formula & symmetry & case & method & remark & result \\
\hline
YAlSi & Cmcm & (110) facet, 14.9 Å film & PET-OMat-S (machine-learned potential) & - & surface energy σ 1.31 J/m² \\
Hf$_{3}$NbN$_{4}$ & Pm-3m & Mo$_\text{Hf}$ defect, 1 in 12 & PET-MAD-S 1.6 (machine-learned potential) & - & ΔE$_{sub}$ 2.90 eV \\
Pb2SSe & P4/nmm & (100) surface, 4.3 Å film & DFT (PBEsol) & - & mean nearest-neighbor separation 2.757 Å; slab thickness d between the centres of the outermost atoms 2.134 Å; shortest nearest-neighbor distance 2.707 Å \\
Ni$_{3}$Fe & - & slab cut parallel to the (111) plane, about 8 Å thick & r2SCAN meta-GGA & doubtful & spin polarisation near the Fermi level -53.32 % \\
α-molybdenum diboride & P6/mmm & (11-20) facet, 10.6 Å film & r²SCAN+rVV10 & - & E$_{vac}$ − E$_{F}$ 5.37 eV \\
Sr$_{4}$HfZrTi$_{2}$O$_{12}$ & I4/mmm & - & DFT (PBE) & doubtful & hole effective mass (harmonic mean over directions) 1.327 m_e \\
ordered Sn$_{0.5}$Ge$_{0.5}$O$_{2}$ & P2$_{1}$/c & - & DFT (PBE) & - & formation enthalpy -1.43 eV per atom \\
ScSbSeTe2 & R3m & sheet, 1 layer & DFT-LDA & doubtful & EA 4.34 eV \\